Computed values

FeGeSi (space group #46), moments aligned ferromagnetically | DFT (PBE) | net magnetization 0.33 Bohr magnetons per atom
ZrFe6Ge6 (space group #191), +1.2% biaxial strain parallel to (11-20) | LDA (VWN) | net magnetization 0.80 Bohr magnetons per atom